First-principles data

* orthorhombic lanthanum copper oxide LaCuO3 [Imma], Pd_{Cu}, site fraction 1/8: r2SCAN+rVV10 substitution energy E_sub 0.43 eV
* auricupride (AuCu3), Ge_{Au}, site fraction 1/8: r2SCAN substitution energy E_sub 0.40 eV
* trigonal intermetallic PtAuGa2 [P-3m1], Ag_{Au}, site fraction 1/9: r2SCAN substitution energy E_sub 0.58 eV
* tetragonal francium scandium silver chloride Fr2ScAgCl6 [I4/mmm], S_{Cl}, site fraction 1/18: r2SCAN+D3(BJ) substitution energy E_sub 3.02 eV